{"formula": "HfW3Mo2N6", "sg": "C2/m", "case": "at 6 GPa", "xc": "PBE", "lattice parameter a [Å]": 14.85, "b lattice parameter [Å]": 2.881, "c-axis lattice parameter [Å]": 5.763, "density [g/cm3]": 13.55, "mean nearest-neighbour distance [Å]": 2.175, "d_min(Mo–first shell) [Å]": 2.163}
{"formula": "tetragonal TiZrO4", "sg": "I-4m2", "case": "(001) plane strained biaxially by -0.8%", "measured": "unstrained TiZrO4 (orthorhombic, Pbcn): density 5.15 g/cm³ (theoretical density from unit cell)", "xc": "PBE", "lattice parameter a [Å]": 3.888, "c-axis lattice parameter [Å]": 10.38, "density [g/cm3]": 4.301, "mean nearest-neighbour distance [Å]": 1.996, "d_min(Zr–first shell) [Å]": 2.034, "maximum distance from Zr to its first-shell neighbors [Å]": 2.200}
{"formula": "orthorhombic VW2Ti3N6", "sg": "Amm2", "xc": "PBE", "lattice parameter a [Å]": 5.353, "b lattice parameter [Å]": 2.884, "c-axis lattice parameter [Å]": 14.98, "density [g/cm3]": 9.282, "mean nearest-neighbour distance [Å]": 2.115, "d_min(N–first shell) [Å]": 2.094}
{"formula": "KMn2F7", "sg": "Cmmm", "xc": "PBE+U", "lattice parameter a [Å]": 6.246, "b lattice parameter [Å]": 12.18, "c-axis lattice parameter [Å]": 3.858}
{"formula": "trigonal Si2GeSn", "sg": "P3m1", "case": "+1.5% axial strain in the [11-20] direction", "xc": "LDA", "lattice parameter a [Å]": 4.034, "c-axis lattice parameter [Å]": 13.31, "density [g/cm3]": 4.338, "mean nearest-neighbour distance [Å]": 2.426, "d_min(Ge–first shell) [Å]": 2.371, "maximum distance from Ge to its first-shell neighbors [Å]": 2.630}
{"formula": "orthorhombic Au2Cs2Br5Cl", "sg": "Fmm2", "case": "(001) plane strained biaxially by +1.5%", "xc": "PBE", "lattice parameter a [Å]": 11.29, "b lattice parameter [Å]": 11.94, "c-axis lattice parameter [Å]": 11.09, "density [g/cm3]": 4.863, "mean nearest-neighbour distance [Å]": 2.753, "d_min(Cs–first shell) [Å]": 3.987}
{"formula": "cubic Ta2LiRbO6", "sg": "Fm-3m", "case": "at p = 7.5 GPa", "xc": "PBEsol", "lattice parameter a [Å]": 7.875, "density [g/cm3]": 7.484, "mean nearest-neighbour distance [Å]": 2.132, "d_min(Li–first shell) [Å]": 2.784, "maximum distance from Li to its first-shell neighbors [Å]": 2.784, "dilatation ΔV/V [%]": -3.332}
{"formula": "orthorhombic Nb3TaN4", "sg": "Pmm2", "xc": "PBE", "lattice parameter a [Å]": 2.911, "b lattice parameter [Å]": 2.913, "c-axis lattice parameter [Å]": 10.32, "density [g/cm3]": 9.783, "mean nearest-neighbour distance [Å]": 2.225, "d_min(Ta–first shell) [Å]": 2.219}
{"formula": "orthorhombic GaFe2", "sg": "Cmmm", "xc": "PBEsol", "lattice parameter a [Å]": 4.042, "b lattice parameter [Å]": 7.009, "density [g/cm3]": 8.490, "mean nearest-neighbour distance [Å]": 2.389, "maximum distance from Ga to its first-shell neighbors [Å]": 2.651}
{"formula": "orthorhombic Ni2GeSi", "sg": "Pmc2_1", "xc": "PBEsol", "lattice parameter a [Å]": 3.387, "b lattice parameter [Å]": 5.640, "c-axis lattice parameter [Å]": 5.223, "density [g/cm3]": 7.258, "mean nearest-neighbour distance [Å]": 2.292, "d_min(Si–first shell) [Å]": 2.268}
{"formula": "Ga5P3AsSb", "sg": "Cm", "xc": "r²SCAN", "lattice parameter a [Å]": 6.895, "b lattice parameter [Å]": 3.981, "c-axis lattice parameter [Å]": 16.45, "density [g/cm3]": 4.739, "mean nearest-neighbour distance [Å]": 2.401, "lattice parameter β (conventional cell) [deg]": 98.02}
{"formula": "cubic NbHgPb3P4", "sg": "P-43m", "case": "at p = 8 GPa", "xc": "PBEsol", "lattice parameter a [Å]": 6.063, "density [g/cm3]": 7.741, "mean nearest-neighbour distance [Å]": 2.525, "⟨d⟩ from the Nb site to its 4 NNs [Å]": 2.308}
{"formula": "β-SnSe", "measured": "SnSe (Pnma): density 6.13 g/cm³", "xc": "rev-vdW-DF2", "lattice parameter a [Å]": 4.261, "b lattice parameter [Å]": 11.78, "c-axis lattice parameter [Å]": 4.279, "density [g/cm3]": 6.116, "mean nearest-neighbour distance [Å]": 2.742, "d_min(Sn–first shell) [Å]": 2.742}
{"formula": "monoclinic GaScYN3", "sg": "Cm", "xc": "PBEsol", "lattice parameter a [Å]": 14.18, "b lattice parameter [Å]": 3.225, "c-axis lattice parameter [Å]": 6.407, "density [g/cm3]": 5.738, "mean nearest-neighbour distance [Å]": 2.149, "lattice parameter β (conventional cell) [deg]": 104.0}
{"formula": "SnGeSb4Te8", "case": "two-dimensional (2D) nanosheet", "xc": "PBE", "lattice parameter a [Å]": 4.307, "b lattice parameter [Å]": 7.471, "mean nearest-neighbour distance [Å]": 2.997, "vertical distance between the top and bottom atoms [Å]": 11.34, "d_min(Ge–first shell) [Å]": 2.804, "maximum distance from Ge to its first-shell neighbors [Å]": 2.838}
{"formula": "orthorhombic GaIn3P4", "sg": "Pmm2", "xc": "PBEsol", "lattice parameter a [Å]": 4.073, "b lattice parameter [Å]": 8.164, "c-axis lattice parameter [Å]": 5.766, "density [g/cm3]": 4.660, "mean nearest-neighbour distance [Å]": 2.452, "d_min(In–first shell) [Å]": 2.526}
{"formula": "orthorhombic TaScO4", "sg": "Cmc2_1", "xc": "r²SCAN", "lattice parameter a [Å]": 3.733, "b lattice parameter [Å]": 15.64, "c-axis lattice parameter [Å]": 5.219, "density [g/cm3]": 6.317, "mean nearest-neighbour distance [Å]": 1.957, "d_min(Sc–first shell) [Å]": 2.076}
{"formula": "2H-PbI2", "sg": "P-3m1", "case": "(0001) plane strained biaxially by +3%", "measured": "unstrained PbI2 (CdI2 type (C6), P-3m1): a = 4.59 Å; unstrained PbI2 (hexagonal (brucite type), P-3m1): density 6.16 g/cm³", "xc": "rev-vdW-DF2", "lattice parameter a [Å]": 4.709, "c-axis lattice parameter [Å]": 6.808, "density [g/cm3]": 5.856, "mean nearest-neighbour distance [Å]": 3.271, "d_min(I–first shell) [Å]": 3.271, "maximum distance from I to its first-shell neighbors [Å]": 3.271}
{"formula": "orthorhombic ReTe2", "sg": "Pnma", "measured": "ReTe2 (orthorhombic, Pbca): density 9.712 g/cm³ (X-ray density)", "xc": "r2SCAN+D3(BJ)", "lattice parameter a [Å]": 5.995, "b lattice parameter [Å]": 3.852, "c-axis lattice parameter [Å]": 13.12, "density [g/cm3]": 9.681, "mean nearest-neighbour distance [Å]": 2.670}
{"formula": "monoclinic Zn2MgO3", "sg": "Cm", "case": "(100) plane strained biaxially by +2.4%", "xc": "r²SCAN", "lattice parameter a [Å]": 11.52, "b lattice parameter [Å]": 3.335, "c-axis lattice parameter [Å]": 7.826, "density [g/cm3]": 4.648, "mean nearest-neighbour distance [Å]": 1.983, "d_min(Zn–first shell) [Å]": 1.981}
{"formula": "monoclinic Ni2CoFe", "sg": "Cm", "xc": "LDA", "lattice parameter a [Å]": 8.046, "b lattice parameter [Å]": 2.415, "c-axis lattice parameter [Å]": 4.263, "density [g/cm3]": 9.437, "mean nearest-neighbour distance [Å]": 2.413, "lattice parameter β (conventional cell) [deg]": 99.47}
{"formula": "orthorhombic Nb2AsP", "sg": "Imm2", "case": "(001) plane strained biaxially by -0.75%", "xc": "LDA", "lattice parameter a [Å]": 3.310, "b lattice parameter [Å]": 3.352, "c-axis lattice parameter [Å]": 11.46, "density [g/cm3]": 7.617, "mean nearest-neighbour distance [Å]": 2.518, "d_min(P–first shell) [Å]": 2.496}
{"formula": "orthorhombic Mn2LuBaO6", "sg": "Cmmm", "xc": "PBE+U", "lattice parameter a [Å]": 7.673, "b lattice parameter [Å]": 7.967, "c-axis lattice parameter [Å]": 7.722}
{"formula": "hexagonal CoIrGe", "sg": "P6_3/mmc", "case": "at p = 12 GPa", "xc": "PBEsol", "lattice parameter a [Å]": 3.983, "c-axis lattice parameter [Å]": 5.286, "density [g/cm3]": 14.81, "mean nearest-neighbour distance [Å]": 2.414, "d_min(Co–first shell) [Å]": 2.300, "maximum distance from Co to its first-shell neighbors [Å]": 2.300}
{"formula": "24R-SiC", "sg": "R3m", "measured": "a = 3.08, c = 52.89 Å (21R); SiC (hexagonal, P63mc): density 3.17 g/cm³ (single crystal)", "xc": "LDA", "lattice parameter a [Å]": 3.067, "c-axis lattice parameter [Å]": 60.18, "density [g/cm3]": 3.259, "mean nearest-neighbour distance [Å]": 1.878, "d_min(Si–first shell) [Å]": 1.877, "maximum distance from Si to its first-shell neighbors [Å]": 1.886}
{"formula": "orthorhombic TiZrHf2O8", "sg": "Pmm2", "case": "at p = 10 GPa", "xc": "PBE", "lattice parameter a [Å]": 3.510, "b lattice parameter [Å]": 3.511, "c-axis lattice parameter [Å]": 10.20, "density [g/cm3]": 8.244, "mean nearest-neighbour distance [Å]": 2.023, "d_min(Ti–first shell) [Å]": 1.983}
{"formula": "SnZrHfS6", "case": "two-dimensional (2D) nanosheet", "xc": "PBE", "lattice parameter a [Å]": 6.382, "mean nearest-neighbour distance [Å]": 2.568, "vertical distance between the top and bottom atoms [Å]": 2.924, "d_min(Hf–first shell) [Å]": 2.561, "maximum distance from Hf to its first-shell neighbors [Å]": 2.561}
{"formula": "monoclinic Sn7GeO8", "sg": "Cm", "xc": "rev-vdW-DF2", "lattice parameter a [Å]": 5.089, "b lattice parameter [Å]": 4.612, "c-axis lattice parameter [Å]": 23.96, "density [g/cm3]": 6.091, "mean nearest-neighbour distance [Å]": 2.122, "lattice parameter β (conventional cell) [deg]": 90.72}
{"formula": "orthorhombic Nb2TaSrO6", "sg": "Amm2", "case": "-0.8% axial strain in the [001] direction", "xc": "LDA", "lattice parameter a [Å]": 2.899, "b lattice parameter [Å]": 11.67, "c-axis lattice parameter [Å]": 7.236, "density [g/cm3]": 7.469, "mean nearest-neighbour distance [Å]": 2.029, "d_min(Nb–first shell) [Å]": 1.917}
{"formula": "tetragonal Al3As2Sb", "sg": "I-4m2", "xc": "PBE", "lattice parameter a [Å]": 4.172, "c-axis lattice parameter [Å]": 17.69, "density [g/cm3]": 3.803, "mean nearest-neighbour distance [Å]": 2.533}
{"formula": "SnSeClI", "sg": "Cm", "xc": "PBE+D3(BJ)", "lattice parameter a [Å]": 14.32, "b lattice parameter [Å]": 3.942, "c-axis lattice parameter [Å]": 18.52, "density [g/cm3]": 4.625, "mean nearest-neighbour distance [Å]": 2.749, "lattice parameter β (conventional cell) [deg]": 98.40}
{"formula": "tetragonal ZnCuSrGe2", "sg": "I-4m2", "case": "(001) plane strained biaxially by +0.75%", "xc": "PBEsol", "lattice parameter a [Å]": 4.247, "c-axis lattice parameter [Å]": 10.42, "density [g/cm3]": 6.394, "mean nearest-neighbour distance [Å]": 2.661, "d_min(Cu–first shell) [Å]": 2.512, "maximum distance from Cu to its first-shell neighbors [Å]": 2.512}